Relaxed structures from a DFT study of the gas-phase ligand exchange Rh(acac)(cod) + AlCl3 → Rh(cod)Cl + Al(acac)Cl2; acac: acetylacetonate, cod: 1,5-cyclooctadiene

They can include metastable forms and fragments. Learned potentials proposed many of the starting structures.

The products' complex (1 Al, 13 C, 3 Cl, 19 H, 2 O and 1 Rh atoms, singlet), relaxed in ωB97X-D3(BJ):
39
pbc="F F F"
Rh 1.365 0.446 0.718
C -2.258 -4.408 0.845
H -1.975 -5.462 0.701
H -3.283 -4.244 0.49
H -2.2 -4.2 1.925
C -1.257 -3.538 0.137
O -0.043 -3.709 0.461
C -1.671 -2.61 -0.845
H -2.731 -2.525 -1.084
C -0.742 -1.902 -1.603
C -1.165 -1.054 -2.77
H -2.256 -0.974 -2.856
H -0.718 -0.054 -2.669
H -0.758 -1.5 -3.691
O 0.527 -1.936 -1.393
C 2.232 2.209 -0.003
H 3.259 1.948 -0.285
C 1.212 1.806 -0.882
H 1.522 1.238 -1.766
C -0.152 2.479 -0.963
H -0.499 2.47 -2.008
H -0.055 3.541 -0.692
C -1.188 1.778 -0.069
H -1.994 2.475 0.225
H -1.676 0.97 -0.638
C -0.564 1.146 1.158
H -1.113 0.286 1.557
C 0.355 1.77 2.017
H 0.465 1.344 3.02
C 0.816 3.213 1.852
H 0.015 3.803 1.384
H 0.975 3.657 2.846
C 2.117 3.306 1.036
H 2.216 4.299 0.561
H 2.977 3.202 1.716
Al 1.423 -2.612 0.041
Cl 2.812 -4.204 -0.15
Cl 1.003 -1.54 2.006
Cl 3.008 -0.911 -0.327

The reactants' complex (1 Al, 13 C, 3 Cl, 19 H, 2 O and 1 Rh atoms, singlet), relaxed in ωB97X-D3(BJ):
39
pbc="F F F"
Rh 0.133 -0.157 0.377
C -0.018 0.888 -3.79
H -0.773 0.683 -4.559
H 0.986 0.808 -4.235
H -0.134 1.917 -3.417
C -0.121 -0.06 -2.636
O 0.765 0.175 -1.657
C -1.016 -1.085 -2.595
H -1.64 -1.236 -3.477
C -1.114 -2.085 -1.546
C -1.736 -3.406 -1.913
H -2.67 -3.253 -2.474
H -1.04 -3.949 -2.574
H -1.923 -4.003 -1.012
O -0.722 -1.93 -0.376
C 1.242 1.401 1.272
H 2.157 1.519 0.682
C 0.06 1.906 0.703
H 0.16 2.372 -0.285
C -1.197 2.283 1.463
H -1.068 3.265 1.954
H -2.004 2.409 0.724
C -1.603 1.203 2.476
H -1.138 1.385 3.456
H -2.69 1.241 2.645
C -1.22 -0.185 1.978
H -2.052 -0.818 1.648
C -0.026 -0.844 2.328
H -0.023 -1.938 2.251
C 1.083 -0.259 3.18
H 1.964 -0.905 3.052
H 0.811 -0.305 4.251
C 1.45 1.175 2.763
H 2.506 1.365 3.007
H 0.87 1.916 3.335
Al 2.54 -0.251 -1.747
Cl 2.821 -1.458 -0.011
Cl 3.603 1.576 -1.699
Cl 2.774 -1.359 -3.54

The products' complex (1 Al, 13 C, 3 Cl, 19 H, 2 O and 1 Rh atoms, singlet), relaxed in ωB97X-D3(BJ):
39
pbc="F F F"
Rh -0.681 -1.349 -0.426
C 1.699 3.635 3.605
H 2.506 4.291 3.955
H 1.314 3.033 4.442
H 0.862 4.246 3.23
C 2.144 2.714 2.504
O 1.279 1.875 2.1
C 3.449 2.789 1.98
H 4.144 3.527 2.379
C 3.887 1.896 1.004
C 5.303 1.918 0.503
H 5.908 2.69 0.994
H 5.291 2.091 -0.585
H 5.754 0.928 0.669
O 3.138 0.993 0.473
C -2.72 -1.015 0.006
H -2.722 -0.301 0.836
C -2.372 -2.342 0.308
H -2.159 -2.572 1.359
C -2.677 -3.549 -0.556
H -2.062 -4.383 -0.181
H -3.73 -3.86 -0.429
C -2.348 -3.311 -2.04
H -2.11 -4.272 -2.521
H -3.221 -2.913 -2.577
C -1.168 -2.363 -2.21
H -0.234 -2.818 -2.558
C -1.299 -0.975 -2.39
H -0.459 -0.452 -2.859
C -2.595 -0.193 -2.379
H -2.324 0.868 -2.266
H -3.109 -0.288 -3.353
C -3.519 -0.601 -1.221
H -4.192 -1.42 -1.519
H -4.171 0.246 -0.957
Al 1.334 0.783 0.582
Cl 1.598 -0.933 -0.98
Cl 0.086 -0.694 1.757
Cl 0.174 2.078 -0.678

An intermediate (1 Al, 13 C, 3 Cl, 19 H, 2 O and 1 Rh atoms, singlet), relaxed in ωB97X-D3(BJ):
39
pbc="F F F"
Rh -0.146 0.9 -0.746
C 3.506 -3.88 1.298
H 2.955 -4.743 0.9
H 4.522 -3.912 0.873
H 3.573 -3.935 2.393
C 2.857 -2.612 0.822
O 2.466 -2.583 -0.371
C 2.709 -1.502 1.709
H 3.111 -1.573 2.719
C 1.983 -0.386 1.36
C 1.691 0.705 2.347
H 1.68 1.679 1.835
H 0.699 0.538 2.794
H 2.432 0.714 3.157
O 1.483 -0.225 0.158
C -1.663 1.096 -2.176
H -1.173 0.814 -3.114
C -1.341 2.357 -1.644
H -0.662 2.982 -2.235
C -2.153 3.102 -0.604
H -3.026 3.591 -1.073
H -1.52 3.913 -0.211
C -2.585 2.192 0.556
H -2.727 2.795 1.466
H -3.56 1.726 0.351
C -1.549 1.11 0.831
H -0.98 1.24 1.757
C -1.602 -0.186 0.289
H -1.059 -0.975 0.826
C -2.641 -0.696 -0.687
H -3.574 -0.957 -0.156
H -2.246 -1.628 -1.118
C -2.913 0.302 -1.824
H -3.247 -0.246 -2.717
H -3.73 0.991 -1.564
Al 2.109 -1.028 -1.421
Cl 4.174 -0.853 -1.946
Cl 1.606 1.15 -2.307
Cl 0.54 -1.975 -2.528
